{"formula": "B2 ScIr", "sg": "Pm-3m", "case": "r2SCAN structure", "xc": "r2SCAN + spin-orbit coupling + Boltzmann transport with a constant mean free path", "remark": "not checked against measurements", "transverse orbital magnetoresistance Δρ/ρ (averaged over three axes, with field times mean free path at 100 T nm) [%]": 4.7, "transverse orbital magnetoresistance Δρ/ρ (averaged over three axes, with field times mean free path at 1000 T nm) [%]": 130, "longitudinal orbital magnetoresistance Δρ/ρ (averaged over three axes, with field times mean free path at 100 T nm) [%]": 0.78, "longitudinal orbital magnetoresistance Δρ/ρ (averaged over three axes, with field times mean free path at 1000 T nm) [%]": 7.1}
{"formula": "C14 MoBe2", "sg": "P63/mmc", "case": "r2SCAN structure", "xc": "r2SCAN + spin-orbit coupling + Boltzmann transport with a constant mean free path", "remark": "not checked against measurements", "transverse orbital magnetoresistance Δρ/ρ (averaged over three axes, with field times mean free path at 100 T nm) [%]": 2.5, "transverse orbital magnetoresistance Δρ/ρ (averaged over three axes, with field times mean free path at 1000 T nm) [%]": 63, "longitudinal orbital magnetoresistance Δρ/ρ (averaged over three axes, with field times mean free path at 100 T nm) [%]": 1.0, "longitudinal orbital magnetoresistance Δρ/ρ (averaged over three axes, with field times mean free path at 1000 T nm) [%]": 19}
{"formula": "hexagonal La10Si8O3", "sg": "P6/mmm, No. 191", "case": "r2SCAN structure", "xc": "r2SCAN + spin-orbit coupling + Boltzmann transport with a constant mean free path", "remark": "not checked against measurements", "transverse orbital magnetoresistance Δρ/ρ (averaged over three axes, with field times mean free path at 100 T nm) [%]": 5.5, "transverse orbital magnetoresistance Δρ/ρ (averaged over three axes, with field times mean free path at 1000 T nm) [%]": 110, "longitudinal orbital magnetoresistance Δρ/ρ (averaged over three axes, with field times mean free path at 100 T nm) [%]": 3.1, "longitudinal orbital magnetoresistance Δρ/ρ (averaged over three axes, with field times mean free path at 1000 T nm) [%]": 35}
{"formula": "B2 PtSc", "case": "r2SCAN structure", "xc": "LAK + Boltzmann transport with a constant mean free path", "remark": "not checked against measurements; the lattice has imaginary phonons at 295 K in one or more functionals", "transverse orbital magnetoresistance Δρ/ρ (averaged over three axes, with field times mean free path at 100 T nm) [%]": 0.85, "transverse orbital magnetoresistance Δρ/ρ (averaged over three axes, with field times mean free path at 1000 T nm) [%]": 17, "longitudinal orbital magnetoresistance Δρ/ρ (averaged over three axes, with field times mean free path at 100 T nm) [%]": 0.40, "longitudinal orbital magnetoresistance Δρ/ρ (averaged over three axes, with field times mean free path at 1000 T nm) [%]": 7.8}
{"formula": "hexagonal AgZr5Sb3", "sg": "P63/mcm, No. 193", "case": "r2SCAN structure", "xc": "PBEsol + Boltzmann transport with a constant mean free path", "remark": "not checked against measurements", "transverse orbital magnetoresistance Δρ/ρ (averaged over three axes, with field times mean free path at 100 T nm) [%]": 3.3, "transverse orbital magnetoresistance Δρ/ρ (averaged over three axes, with field times mean free path at 1000 T nm) [%]": 70, "longitudinal orbital magnetoresistance Δρ/ρ (averaged over three axes, with field times mean free path at 100 T nm) [%]": 1.4, "longitudinal orbital magnetoresistance Δρ/ρ (averaged over three axes, with field times mean free path at 1000 T nm) [%]": 23}
{"formula": "tetragonal InAu2Zr2", "sg": "P4/mbm, No. 127", "case": "r2SCAN structure", "xc": "LAK + Boltzmann transport with a constant mean free path", "remark": "not checked against measurements", "transverse orbital magnetoresistance Δρ/ρ (averaged over three axes, with field times mean free path at 100 T nm) [%]": 1.7, "transverse orbital magnetoresistance Δρ/ρ (averaged over three axes, with field times mean free path at 1000 T nm) [%]": 42, "longitudinal orbital magnetoresistance Δρ/ρ (averaged over three axes, with field times mean free path at 100 T nm) [%]": 0.76, "longitudinal orbital magnetoresistance Δρ/ρ (averaged over three axes, with field times mean free path at 1000 T nm) [%]": 14}
{"formula": "NbTe4", "sg": "P4/mcc", "case": "r2SCAN structure", "xc": "PBEsol + Boltzmann transport with a constant mean free path", "remark": "not checked against measurements; without dispersion, so weakly bound layers or chains may lie too far apart", "transverse orbital magnetoresistance Δρ/ρ (averaged over three axes, with field times mean free path at 100 T nm) [%]": 1.7, "transverse orbital magnetoresistance Δρ/ρ (averaged over three axes, with field times mean free path at 1000 T nm) [%]": 43, "longitudinal orbital magnetoresistance Δρ/ρ (averaged over three axes, with field times mean free path at 100 T nm) [%]": 0.89, "longitudinal orbital magnetoresistance Δρ/ρ (averaged over three axes, with field times mean free path at 1000 T nm) [%]": 27}
{"formula": "CdTi2C MAX phase", "case": "r2SCAN structure", "xc": "LAK + Boltzmann transport with a constant mean free path", "remark": "not checked against measurements", "transverse orbital magnetoresistance Δρ/ρ (averaged over three axes, with field times mean free path at 100 T nm) [%]": 1.1, "transverse orbital magnetoresistance Δρ/ρ (averaged over three axes, with field times mean free path at 1000 T nm) [%]": 45, "longitudinal orbital magnetoresistance Δρ/ρ (averaged over three axes, with field times mean free path at 100 T nm) [%]": 0.49, "longitudinal orbital magnetoresistance Δρ/ρ (averaged over three axes, with field times mean free path at 1000 T nm) [%]": 9.1}
{"formula": "BaCu2As2", "sg": "I4/mmm", "case": "r2SCAN structure", "xc": "PBEsol + Boltzmann transport with a constant mean free path", "remark": "not checked against measurements", "transverse orbital magnetoresistance Δρ/ρ (averaged over three axes, with field times mean free path at 100 T nm) [%]": 1.6, "transverse orbital magnetoresistance Δρ/ρ (averaged over three axes, with field times mean free path at 1000 T nm) [%]": 42, "longitudinal orbital magnetoresistance Δρ/ρ (averaged over three axes, with field times mean free path at 100 T nm) [%]": 0.70, "longitudinal orbital magnetoresistance Δρ/ρ (averaged over three axes, with field times mean free path at 1000 T nm) [%]": 13}
{"formula": "Nb3Se4", "sg": "P63/m", "case": "r2SCAN structure", "xc": "r2SCAN + spin-orbit coupling + Boltzmann transport with a constant mean free path", "remark": "not checked against measurements", "transverse orbital magnetoresistance Δρ/ρ (averaged over three axes, with field times mean free path at 100 T nm) [%]": 1.3, "transverse orbital magnetoresistance Δρ/ρ (averaged over three axes, with field times mean free path at 1000 T nm) [%]": 54, "longitudinal orbital magnetoresistance Δρ/ρ (averaged over three axes, with field times mean free path at 100 T nm) [%]": 0.72, "longitudinal orbital magnetoresistance Δρ/ρ (averaged over three axes, with field times mean free path at 1000 T nm) [%]": 26}
{"formula": "hexagonal Bi5HfLa3", "sg": "P63/mcm, No. 193", "case": "r2SCAN structure", "xc": "PBEsol + Boltzmann transport with a constant mean free path", "remark": "not checked against measurements; without dispersion, so weakly bound layers or chains may lie too far apart", "transverse orbital magnetoresistance Δρ/ρ (averaged over three axes, with field times mean free path at 100 T nm) [%]": 3.6, "transverse orbital magnetoresistance Δρ/ρ (averaged over three axes, with field times mean free path at 1000 T nm) [%]": 48, "longitudinal orbital magnetoresistance Δρ/ρ (averaged over three axes, with field times mean free path at 100 T nm) [%]": 2.5, "longitudinal orbital magnetoresistance Δρ/ρ (averaged over three axes, with field times mean free path at 1000 T nm) [%]": 25}
{"formula": "LaCu2Sn2", "sg": "P4/nmm", "case": "r2SCAN structure", "xc": "HSE06 + Boltzmann transport with a constant mean free path", "remark": "not checked against measurements", "transverse orbital magnetoresistance Δρ/ρ (averaged over three axes, with field times mean free path at 100 T nm) [%]": 4.0, "transverse orbital magnetoresistance Δρ/ρ (averaged over three axes, with field times mean free path at 1000 T nm) [%]": 67, "longitudinal orbital magnetoresistance Δρ/ρ (averaged over three axes, with field times mean free path at 100 T nm) [%]": 2.2, "longitudinal orbital magnetoresistance Δρ/ρ (averaged over three axes, with field times mean free path at 1000 T nm) [%]": 30}